Na3CaFe2(PO4)3 in C2/c
functional: r2SCAN+U
remark: without LO-TO splitting
highest zone-center phonon: 1153 cm-1

marcasite FeTe2
functional: r2SCAN
formation energy: -0.07 eV/atom
expt.: formation enthalpy -17.2 kcal/mol (298 K)

cubic GaN, temperature: 300, grain: 20
functional: HSE06
lattice thermal conductivity in its best direction at 300 K by the Boltzmann equation in HSE06: 226.45 W/(m K)
mean lattice thermal conductivity with one isotope of each element at 300 K by the Boltzmann equation in HSE06: 326.94 W/(m K)
share of the heat-carrying phonons' scattering that is by four-phonon collisions at 300 K by the Boltzmann equation in HSE06: 5.5 %
free path beyond which half of the heat is carried at 300 K by the Boltzmann equation in HSE06: 286.7 nm
lattice thermal conductivity along a at 300 K by the Boltzmann equation in HSE06: 226.45 W/(m K)
lattice thermal conductivity along b at 300 K by the Boltzmann equation in HSE06: 226.45 W/(m K)
expt.: GaN (P63mc): thermal conductivity 2 W/(cm K) (single crystal, 1e+18 carriers per cm³, in the basal plane, 298 K, n-type, laser flash)

Mg6AsP3 in Ia-3, No. 206
functional: r2SCAN
formation energy: -0.81 eV/atom

TlCuZrSe3 in Cmcm, No. 63, temperature: 900, bands: hse06, carriers: holes, doping: 19
functional: perturbation theory (r2SCAN)
electronic permittivity, as AMSET was given it: 11.5

W3Be4C5 in P-6m2, No. 187
functional: r2SCAN
formation energy: -0.21 eV/atom

CuHgZnGaSeS3 in P1, No. 1
functional: r2SCAN
shear modulus: 29 GPa
Young's modulus: 76 GPa

Ba2In3GaP4 in P3m1, No. 156
functional: r2SCAN+rVV10
density: 5.05 g/cm³
energy above competing phases: 36 meV/atom
cohesive energy: 3.71 eV/atom

CuCdBS3(111) in Cc, No. 9
functional: r2SCAN+rVV10
remark: perhaps lowered by a distortion
surface energy: 0.58 J/m2

YSb in P-6m2
functional: Boltzmann transport with scattering in proportion to the density of states (r2SCAN's bands fitted to HSE06's, with spin-orbit coupling)
Seebeck coefficient without doping at 600 K, with scattering in proportion to the density of states: 70 μV/K
Seebeck coefficient with 10²⁰ electrons per cm³ at 600 K, with scattering in proportion to the density of states: 58 μV/K
Seebeck coefficient with 10²⁰ holes per cm³ at 600 K, with scattering in proportion to the density of states: 36 μV/K

MgCoGa2 in I4/mmm, No. 139
functional: r2SCAN+rVV10, for the best-conducting or the mean polarisation
remark: above a zero of ε1 at 0.90 eV that is too damped to count
energy of the lowest plasmon for the best-conducting or the mean polarisation: 15.11 eV

BaNiC2 in P41
functional: r2SCAN+rVV10
magnetic moment: 0.00 μB/atom